Formula; System; Method; Remark; Transition level above valence band of In0.5Ga0.5As (+1/-1) [eV]; Transition level above valence band of In0.5Ga0.5As (0/-1) [eV]
N on As's site with added H near the interface of Al2O3 on As-terminated In0.5Ga0.5As(001); 3.8 Å below the upper Al2O3/As-terminated In0.5Ga0.5As(001) interface (interface 1), in the In0.5Ga0.5As; HSE06; "one site in one model; one charge is only metastable; includes a wider rearrangement of the stack; this method missed its lab check"; 0.66; 0.57